Simulation summary

## the reaction SiH3Cl* → SiH3* + Cl* on Ni/Si-terminated NiSi(111) precovered with 1.9 (EtCp) per nm², 1.54 nm² cell
optB88-vdW//rev-vdW-DF2 results
remark: the same calculation in rev-vdW-DF2 missed its lab check on clean surfaces' barriers
transition-state energy relative to the separately adsorbed products: 1.55 eV
transition-state energy relative to the gas-phase reactant: -0.31 eV

## the reaction AlH(CH3)2* → Al(CH3)2* + H* on Al/Ni-terminated NiAl(110) precovered with 3.2 CH2CHCH2 per nm², 0.94 nm² cell
rev-vdW-DF2 results
remark: this method missed its lab check on clean surfaces' barriers; the layer rearranges into a lower form than its reference
transition-state energy relative to the separately adsorbed products: 0.32 eV

## reaction Si3H8* → SiH3SiH2* + SiH3* on Co/Si-terminated CoSi(100) precovered with 3.2 Me-amd per nm², 1.56 nm² cell, Me-amd: N,N'-dimethylacetamidinate
RPBE//rev-vdW-DF2 results
remark: the layer has a lower arrangement that the search missed; the barrier may be far too high, as the path may not begin at the reactant's lowest pose; the barrier may be too low, as DFT didn't follow the whole path
transition-state energy relative to the separately adsorbed products: 3.51 eV
transition-state energy relative to the gas-phase reactant: 4.31 eV

## reaction SiH3CH3* → SiH2CH3* + H* on Ru/Si-terminated CsCl-type RuSi(110) with 6.2 CO per nm² preadsorbed, surface cell area 0.97 nm²
r2SCAN+rVV10//rev-vdW-DF2 results
remark: the same calculation in rev-vdW-DF2 missed its lab check on clean surfaces' barriers
transition-state energy relative to the separately adsorbed products: 1.06 eV
transition-state energy relative to the gas-phase reactant: -0.59 eV
change in apparent activation energy relative to the clean surface, both measured from the gas phase: 0.82 eV

## the reaction Si2H6* → SiH3SiH2* + H* on Si-terminated CoSi2(111) precovered with 5.4 SiCl per nm², 1.12 nm² cell
rev-vdW-DF2 results
remark: this method missed its lab check on clean surfaces' barriers; an adsorbed state may be short-lived
transition-state energy relative to the separately adsorbed products: 1.32 eV

## the reaction CH2CO* → CH2* + CO* on Si-terminated MnP-type RhSi(011) (axes b < a < c) precovered with 15.2 Si per nm², 1.58 nm² cell
RPBE//rev-vdW-DF2 results
remark: an adsorbed state may be short-lived; the surface itself rearranges
transition-state energy relative to the separately adsorbed products: 1.23 eV

## the reaction O2* → 2 O* on Ru(0001) precovered with 2.9 PF3 per nm², 1.02 nm² cell
r2SCAN+rVV10//rev-vdW-DF2 results
remark: the same calculation in rev-vdW-DF2 missed its lab check on clean surfaces' barriers; the saddle is mainly another motion than the bond's breaking
transition-state energy relative to the separately adsorbed products: 4.27 eV

## surface reaction HCHO(ads) → CH2(ads) + O(ads) on Ir(111) precovered with 1.9 ethylcyclopentadienyl groups per nm², surface cell area 1.61 nm²
rev-vdW-DF2 results
remark: this method missed its lab check on clean surfaces' barriers; an adsorbed state may be short-lived
transition-state energy relative to the separately adsorbed products: 1.14 eV

## the reaction SiH3CH3* → SiH2CH3* + H* on Si-terminated PtSi(011) (axes b < a < c) precovered with 15.8 Si per nm², 1.58 nm² cell
RPBE//rev-vdW-DF2 results
remark: the surface itself rearranges; the layer rearranges into a lower form than its reference; an adsorbed state may be short-lived; the search may have missed a lower arrangement of the layer
transition-state energy relative to the separately adsorbed products: 1.94 eV

## the reaction SiH2Cl2* → SiHCl2* + H* on Si-terminated Mo3Si(110) precovered with 8.9 Cl per nm², 1.35 nm² cell
RPBE//rev-vdW-DF2 results
remark: the layer rearranges into a higher form than its reference, and a lower one may exist; the barrier may be too low, as DFT didn't follow the whole path
transition-state energy relative to the separately adsorbed products: 0.85 eV

## reaction Al(C2H5)* → Al* + C2H5* on Al-terminated Al3Ti(110) precovered with 10.7 C per nm², surface cell area 1.4 nm²
r2SCAN+rVV10//rev-vdW-DF2 results
remark: the same calculation in rev-vdW-DF2 missed its lab check on clean surfaces' barriers; the surface itself rearranges; the layer rearranges into a lower form than its reference; the layer has a lower arrangement that the search missed; may include a further rebuilding of the surface
transition-state energy relative to the separately adsorbed products: 0.96 eV

## dissociation of adsorbed H2 into 2 H adatoms on Mo(110) with PF3 preadsorbed at 3.6 nm⁻², surface cell area 1.12 nm²
optB88-vdW//rev-vdW-DF2 results
remark: the same calculation in rev-vdW-DF2 missed its lab check on clean surfaces' barriers
transition-state energy relative to the separately adsorbed products: 1.00 eV